Calculations on hexagonal CdZn (space group P-6m2, No. 187) with LDA yield a C13 of 64.25 GPa, a C33 of 51.27 GPa, a C44 of 16.19 GPa, a Poisson's ratio (Voigt–Reuss–Hill average) of 0.388, a speed of sound (longitudinal, polycrystalline) of 3.098 km/s and a polycrystalline transverse sound velocity of 1.323 km/s.
Calculations on HfC (space group P63mc) with PBE (remark: doubtful) yield an average electronic part of the relative permittivity of 14.25.